First-principles data

Crystal, System, Functional, Remark, ¹⁷⁷Hf isotropic hyperfine parameter a_iso [MHz], Axial part (A∥ − A_iso)/2 of the ¹⁷⁷Hf hyperfine tensor [MHz]
m-HfO2, "Lu–F defect pair (Lu_{Hf}–F_{O}), charge -1, spin 1/2, on the O site with 3 Hf at a mean 2.08 Å, about C1 symmetry, nucleus: Hf with 7 O at 2.05 to 2.24 Å, 3.38 Å from the atom with the most spin", r2SCAN on HSE06 geometries, "hardly checked against measurements for such a metal; the orbital term is left out, and may be large; the isotropic part lacks core polarization", 14.3, -0.96